First-principles data

PET-MAD-S 1.6 (machine-learned potential) run on trigonal GeSiCSn (#156), (0001) biaxial strain, ε = +2.4% finished: strain energy per atom = 14.08 meV per atom, mean in-plane normal stress in the tension-positive convention = 4.899 GPa
PW91 run on SrCaTi2O6 (Cmcm), +2% biaxial strain in the (001) plane, other dimensions held (remark: doubtful) finished: harmonic average of the effective mass of holes over crystal directions = 1.785 mₑ
DFT-PBEsol run on trigonal ordered Ga0.5Al0.5N (#156), +1% [1-100] uniaxial strain finished: volume per atom = 11.0 Å³ per atom
DFT (r2SCAN) run on triclinic AgV3Co2O8 (#2) finished: magnetic moment per atom = 0.14 μ_B/atom